formula; space group; case; functional; result; measured
K2SrMgSb2; Pmc21; -; r2SCAN+rVV10; "mean atoms-in-molecules (AIM) charge on K 0.72 e; mean atoms-in-molecules (AIM) charge on Sr 1.39 e; mean atoms-in-molecules (AIM) charge on Mg 1.48 e; mean atoms-in-molecules (AIM) charge on Sb -2.16 e"; -
V4Ru5Ir; C2/m; 99Ru Mössbauer spectrum; DFT-r2SCAN; mean IS (vs. metallic Ru) 0.04 mm/s; -
Sr2Ni4GeSb3; P-4m2; -; DFT-r2SCAN; "Sb 5s orbital occupancy per atom 1.7; EF-referenced center of mass of the occupied Sb 5s partial DOS -9.96 eV; Sb 5p orbital occupancy per atom 3.9; EF-referenced center of mass of the occupied Sb 5p partial DOS -3.46 eV"; -
Cu2Fe3Ti(PO4)6; P1; -; r2SCAN+U; "electric field gradient Vzz at Ti -3.61 ×10²¹ V/m²; EFG asymmetry parameter η at the Ti site 0.53; absolute value of the nuclear quadrupole coupling constant of titanium 21.5 MHz; highest nuclear quadrupole resonance frequency of titanium 4.48 MHz"; -
Ca5Pt4Ag; P4/mmm; -; DFT-r2SCAN; "intraband plasma frequency 4.47 eV; Fermi velocity vF (rms) 9.54 ×10⁵ m/s; product of resistivity and mean free path 24.2 ×10⁻¹⁶ Ω m²; ωp,min 3.90 eV; largest principal plasma frequency 4.73 eV; resistivity × MFP along the best axis 21.8 ×10⁻¹⁶ Ω m²"; -
PuNi3-type YIr3; -; -; DFT-HSE06; computed energy gap 0.00 eV; band gap = 0 eV (a metal, no gap)
C7H4O3Pb; P21/c; -; r2SCAN+rVV10; electron effective mass 1.80 mₑ; -
Y4Ir7Ga6; Im-3m; -; DFT-r2SCAN; total DOS at the Fermi energy calculated with SOC 0.43 per eV per atom; -
CsLiHgTe2; I-4m2; -; DFT-HSE06; "computed smallest direct gap 1.50 eV; computed band gap including spin-orbit coupling 1.24 eV; computed minimum direct band gap with spin-orbit coupling 1.24 eV"; -
CmSb3O9; Cmcm; -; DFT-r2SCAN; computed energy gap 2.26 eV; -
NiMn5Br12; C2/m; -; r2SCAN+U+rVV10; mean atomic spin moment of nickel including its induced spin density 2 μB; -
In3Ga4Sn2; P-1; -; DFT-r2SCAN; "intensity reflection coefficient at 450 nm 82 %; intensity reflection coefficient at 550 nm 80 %; intensity reflection coefficient at 633 nm 81 %; intensity reflection coefficient at 650 nm 81 %"; -
PdCu4Au; P21/m; -; DFT-r2SCAN; density of states at the Fermi level 0.27 per eV per atom; -
Y2Mn3FeGe4; P-4m2; -; DFT-r2SCAN; "electric field gradient Vzz at Y -1.44 ×10²¹ V/m²; EFG asymmetry parameter η at the Y site 0.17; electric field gradient Vzz at Fe 1.46 ×10²¹ V/m²; EFG asymmetry parameter η at the Fe site 0.00"; -
BiAl2S4; P4/nnc; -; DFT-HSE06; "computed smallest direct gap 3.50 eV; computed band gap including spin-orbit coupling 2.37 eV; computed minimum direct band gap with spin-orbit coupling 2.46 eV"; -
C3H3N7O3; P-1; -; r2SCAN+rVV10; "conduction-band density-of-states effective mass 19 mₑ; CB effective density of states at room temperature 2e+21 cm⁻³; energy separation between the two lowest conduction bands 0.00 eV; mh* 4.1 mₑ; hole density-of-states effective mass 7.5 mₑ; hole effective density of states (Nv) at room temperature 5.2e+20 cm⁻³"; -